Formula  Symmetry  Case  Functional  Result
LaS2  Pnma  (010) surface, ending in S over La  r2SCAN  change in distance of the outermost S atoms from the slab midplane on relaxation 0.05 Å
rock-salt lead(II) telluride  -  (100) face, terminated by PbTe over PbTe  r2SCAN+rVV10  change in distance of the outermost Pb atoms from the slab midplane on relaxation -0.21 Å; change in distance of the outermost Te atoms from the slab midplane on relaxation -0.01 Å